Simulation summary

compound & space group & theory & modulus of rigidity (G) [GPa] & elastic modulus (E) [GPa] \\
\hline
orthorhombic Sr3PtBi2 & Pnma, no. 62 & r2SCAN+rVV10 & 23 & 57 \\
SiC6P2H18Cl4 & P21/c & r2SCAN+rVV10 & 6 & 16 \\
hexagonal LaZnTl & P63/mmc, no. 194 & DFT-r2SCAN & 41 & 99 \\
Ag2SnTe2S & Cc & DFT-r2SCAN & 12 & 34 \\
monoclinic Tb2Ir2Hg & C2/c, no. 15 & DFT-PBEsol & 42 & 113 \\
anti-ThCr2Si2-type Er2BiO2 & - & DFT-r2SCAN & 39 & 100 \\
orthorhombic Ru2Ge3 & Pbcn, no. 60 & DFT (LDA) & 107 & 273 \\
hexagonal Ru5Ir & P-62m, no. 189 & DFT-r2SCAN & 207 & 519 \\
Ba3CaP2Br2 & Cm & DFT-r2SCAN & 15 & 39 \\
triclinic Hg16Cd15MoO16Se16 & P1, no. 1 & DFT-r2SCAN & 13 & 35 \\
monoclinic MnZnSb & P21/m, no. 11 & DFT-r2SCAN & 37 & 92 \\
Ta3Se4 & P63/m & DFT-r2SCAN & 50 & 126 \\
tetragonal MgMn2O4 & I41/amd, no. 141 & r2SCAN+U & 61 & 161 \\
hexagonal YZnAl & P63/mmc, no. 194 & DFT-r2SCAN & 59 & 140 \\
hexagonal Hf4GaN2 & P63/mmc, no. 194 & DFT-r2SCAN & 111 & 277 \\
CdAs2 & P43212 & DFT-r2SCAN & 22 & 59 \\
BiScSe3 & Pnma & DFT-r2SCAN & 18 & 46 \\
NbCoSn & F-43m & r2SCAN+rVV10 & 88 & 225 \\
triclinic Na2UW2O10 & P-1, no. 2 & DFT-r2SCAN & 35 & 87 \\
hexagonal KDy3S4 & P63/mmc, no. 194 & DFT-r2SCAN & 36 & 92 \\
orthorhombic PtSiSb & Pbca, no. 61 & DFT-r2SCAN & 86 & 212 \\
RuO2 & P42/mnm & DFT-PBEsol & 97 & 262 \\
ZrWAl6 & P4/mmm & DFT-r2SCAN & 99 & 239 \\
cubic Pt7Ga & Fm-3m, no. 225 & DFT-r2SCAN & 58 & 163 \\
tetragonal Cd2TeSe & P-4m2, no. 115 & r2SCAN+rVV10 & 14 & 38 \\
monoclinic Nd5Te7 & C2/m, no. 12 & r2SCAN+rVV10 & 24 & 61 \\
orthorhombic HfZnAl & Cmmm, no. 65 & DFT-r2SCAN & 77 & 188 \\
hexagonal ErNbN2 & P63/mmc, no. 194 & DFT-r2SCAN & 179 & 435 \\
monoclinic Sc2CuSi & P21/m, no. 11 & r2SCAN+rVV10 & 57 & 144 \\
Fe(SeO3)F & P21/c & r2SCAN+U & 36 & 93 \\
Cd2Si(P2O7)2 & C2/c & DFT-r2SCAN & 35 & 85 \\
CsCl-type ScIr & - & r2SCAN+rVV10 & 82 & 214 \\